Calculated properties

1. LiPdH3 in Pm-3m, (210) surface: DFT (r2SCAN) γ_surf 0.77 J/m2